Calculated properties

Compound, Space group, Method, G0W0 electron lifetime at 2 eV [fs], G0W0 electron inelastic mean free path at 2 eV [nm], G0W0 electron inelastic mean free path at 5 eV [nm], G0W0 hole lifetime at 2 eV [fs], Inelastic scattering length of holes at 2 eV in the G0W0 approximation [nm]
Ti₂Si, "I4/mcm, tetragonal", G0W0 from r2SCAN, 5.1, 1.34, 0.4, 3.7, 1.3
BaPt2, Fd-3m, G0W0 from r2SCAN, 7.4, 3.0, 1.33, 10.0, 2.0
Zr₂AsS, "R3m, rhombohedral", G0W0 from r2SCAN, 4.4, 1.8, 0.6, 5.0, 2.1
RuSb, "Pnma, orthorhombic", G0W0 from r2SCAN, 6.3, 2.8, 1.2, 2.5, 0.6
LiCuGe, P-6m2, G0W0 from r2SCAN, 12.8, 11.9, 2.5, 9.0, 5.0
Pd₄Se, "P-42₁c, tetragonal", G0W0 from r2SCAN, 8.0, 3.9, 1.2, 2.7, 0.3
PtTe2, P-3m1, G0W0 from r2SCAN, 4.9, 3.7, 2.2, 10.3, 7.4
Be₂Mo₂Ta, "P4/mbm, tetragonal", G0W0 from r2SCAN, 12.3, 4.5, 1.0, 6.2, 1.4
ZrRh6Zn, P4/mmm, G0W0 from r2SCAN, 6.3, 3.0, 1.6, 2.7, 0.8
Ta₂B, "I4/mcm, tetragonal", G0W0 from r2SCAN, 10.4, 6.7, 1.1, 9.3, 2.3
KPb4Se5, C2/m, G0W0 from r2SCAN, 12.3, 5.7, 1.07, 1.8, 0.6
Ni₂Se, "P4/nmm, tetragonal", G0W0 from r2SCAN, 6.8, 4.4, 1.3, 1.2, 0.1